Computed values

Q: What does PET-OMAD-S (machine-learned potential) give for ZnAlInSe4 (I-4)?
A: The elastic constant C44 is 27.56 GPa, the max. Γ phonon freq. (computed cell) is 356.8 cm⁻¹, the energy relative to the composition-weighted average of ZnIn2Se4 and ZnAl2Se4 in their I-4 forms is 0.324 meV atom⁻¹, the Poisson's ratio (Voigt–Reuss–Hill average) is 0.253, the longitudinal sound speed in the polycrystalline material is 3.594 km s⁻¹ and the transverse wave speed cT in a polycrystalline solid is 2.066 km s⁻¹.